First-principles data

Crystal; System; Theory; Remark; Fraction of reflected electrons with conserved in-plane wavevector; Interband share of electron reflection
uncoated, contaminant-free fcc Rh(111) with an atomically flat surface; surface cell area 100 Å²; r²SCAN; not checked against measurements; 1; 0.29
Mo/Si-terminated β-W-type (A15) Mo₃Si(100) at a coverage of one Cl adatom per cell; surface cell area 95 Å²; r²SCAN; not checked against measurements; 0.79; 0.42
Al-terminated θ-CuAl2(110) with 8.0 O atoms per nm², deposited at random and annealed; mean of 2 samples, cut with its top layer 1.35 Å above the next (Al) layer, termination variant 1, 163 Å² surface cell; r²SCAN; not checked against measurements; 0.39; 0.41
fluorite-structured CoSi₂(110) with one chlorine adatom in each surface cell; surface cell area 120 Å²; r²SCAN; "not checked against measurements; the bare face reconstructs in this cell"; 0.74; 0.38
C adatom on CsCl-type RuSi(110), one per surface cell; surface cell area 96 Å²; r²SCAN; "not checked against measurements; a wider cell would probably scatter more"; 0.90; 0.12
CsCl-type RhAl(110) surface with an annealed, randomly deposited O coverage of 4.0 nm⁻²; configurational average (2 samples), supercell area A = 100 Å²; r²SCAN; "not checked against measurements; a wider cell would probably scatter more"; 0.56; 0.30
fcc Ir(111) with one adsorbed H atom per cell; 102 Å² surface cell; r²SCAN; not checked against measurements; 0.85; 0.42
O/Ru(101̄1) (hcp Ru) at 16.2 O atoms/nm² after random deposition and annealing; mean of 2 samples, cut with its top layer 0.34 Å above the next, 105 Å² surface cell; r²SCAN; not checked against measurements; 0.30; 0.62